First-principles data

Task: estimate the r²SCAN result for V3Os5CuGe (R3m).
Answer: ρ 15.33 g/cm3, cohesion energy 6.41 eV per atom and D(EF) 0.27 per eV per atom

Task: estimate the r2SCAN+U result for Ba5AgV3O12 (P63/m).
Answer: bulk modulus B 57 GPa

Task: estimate the r2SCAN+rVV10 result for ordered HgAs0.75P1.25 (P1).
Answer: phonon thermal conductivity κph in the direction where it is highest, from the Boltzmann equation with r2SCAN at room temperature 1.54 W/(m·K)

Q: What does r2SCAN's bands fitted to HSE06's (with spin-orbit coupling) give for the lead telluride PbTe (P6_3/mmc) (temperature: 300, bands: hse06, carriers: holes, doping: 19)?
A: The energy gap Eg of the band structure used, at the HSE06+SOC level is 0.13 eV.

Task: estimate the r²SCAN result for the (01-12) face of manganese iron germanide MnFe6Ge2 (P-3m1).
Answer: electron work function 4.22 eV

Q: What does r2SCAN+rVV10 give for the cesium zinc bromide Cs2ZnBr4 (Pnma)?
A: The bulk modulus B is 15 GPa.

Task: estimate the r²SCAN result for the praseodymium actinium rhodium oxide PrAc2RhO7 (Cmcm) (remark: 4f moments left out; the magnetic order is undecided).
Answer: net spin moment 0.18 μB per atom

Task: estimate the r²SCAN result for the (1 1 0) face of Sn2Ca6NH (Fm-3m).
Answer: surface formation energy 0.93 J/m^2

Q: What does optB86b-vdW give for the magnesium indium sulfide Mg2In2S5 (P-3m1)?
A: The volume is 22.4 Å3/atom.

Task: estimate the r2SCAN+rVV10 result for Cs2W3Mo3Se3S3 (P-6).
Answer: rigidity modulus 20 GPa and E-modulus 52 GPa

Task: estimate the r²SCAN result for GaRbCs2OS2 (P2_1/c).
Answer: net spin moment 0.00 μB per atom

Task: estimate the r²SCAN result for Ac4Ge3 (I-43d).
Answer: rigidity modulus 25 GPa and E-modulus 64 GPa

Q: What does r²SCAN give for the potassium strontium lanthanum telluride KSrLa3Te10 (I4mm)?
A: The width of the spectral range with hyperbolic behavior is 1.78 eV, the metric chroma (C*) is 24, the CIE a* is 21, the yellowness (b*) is 11, the minimum plasma energy over polarizations is 0.13 eV and the flat-surface absorptance averaged over the solar spectrum is 47 %.

Task: estimate the r²SCAN result for the (1 0 0) face of gallium aluminum arsenide GaAl2As3 (Imm2).
Answer: surface formation energy 0.81 J/m^2

Task: estimate the r2SCAN+rVV10 result for the (1 0 1) face of magnesium telluride MgTe2 (Pnnm).
Answer: VBM depth below vacuum 5.36 eV

Task: estimate the r²SCAN result for the scandium technetium carbide ScTcC2 (P6_3/mmc).
Answer: volume 10.7 Å3/atom

Task: estimate the HSE06 result for GaN3 (I4/mcm).
Answer: computed minimum direct energy gap 1.99 eV, computed band-gap energy (incl. SOC) 1.29 eV, ρ 3.03 g/cm3 and formation energy ΔEcp relative to the most competing phases 935 meV atom⁻¹

Task: estimate the phonons alone in r2SCAN, at 300 K result for Hf4Si3AsTe4 (P-42m).
Answer: electron MFP at room temperature from r²SCAN 18.5 nm

Q: What does r2SCAN+rVV10 give for ThHf3Zr4TeS23 (Pm)?
A: The net spin moment is 0.00 μB per atom.

Q: What does rev-vdW-DF2 give for K4Sr3Bi(CO3)4SF3 (Pmm2)?
A: The formation energy ΔEcp relative to the most competing phases is 38 meV atom⁻¹.

Task: estimate the r2SCAN+rVV10 result for ZnHgCuAgBr6 (C2).
Answer: net spin moment 0.00 μB per atom

Q: What does r²SCAN give for the zirconium carbide Zr4C3 (C2/m) (spin-orbit: if heavy)?
A: The line resistivity at 8 nm linewidth and 300 K (square cross-section, r2SCAN with any spin-orbit coupling correction) is 28.0 μΩ cm.

Task: estimate the DD-r2SCANH with spin-orbit coupling result for the lithium bismuth vanadium oxide LiBi2VO6 (R3).
Answer: Eg^dir − Eg (DD-r2SCANH) 0.15 eV

Task: estimate the HSE06 result for the lithium gold aluminum antimonide Li2AuAlSb2 (Pna2_1).
Answer: net spin moment 0.00 μB per atom

Q: What does r²SCAN give for the (10-14) face of Si3C2N6 (R-3c)?
A: The surface formation energy is 0.48 J/m^2.

Task: estimate the r²SCAN result for the Ta-W-Re-Au compound Ta8WRe3Au12 (P4/mmm).
Answer: rigidity modulus 64 GPa and E-modulus 175 GPa

Q: What does optB86b-vdW give for CsNdCuTe3 (Cmcm) (remark: 4f levels left out)?
A: The computed VBM–CBM gap is 0.00 eV.

Q: What does r²SCAN give for rock-salt SnAs (Fm-3m)?
A: The ρ is 6.76 g/cm3, the cohesion energy is 3.09 eV per atom and the D(EF) is 0.307 per eV per atom.

Task: estimate the r²SCAN result for the (10-12) face of chromium technetium carbide Cr3Tc2C4 (P6_3/mmc) (nonmagnetic calculation).
Answer: surface formation energy 3.34 J/m^2

Q: What does r2SCAN with the coupling to phonons give for Mo2CH (R-3m) (spin-orbit: if heavy)?
A: The linear specific heat coefficient γel (r2SCAN, incl. any SOC correction) is 7.61 mJ/(mol K²).

Task: estimate the rev-vdW-DF2 result for GeN2S2O8F6 (P2_1/c).
Answer: ρ 2.70 g/cm3 and formation energy ΔEcp relative to the most competing phases -11 meV atom⁻¹

Task: estimate the r2SCAN+rVV10 result for AlZnAsSe (R3m).
Answer: net spin moment 0.00 μB per atom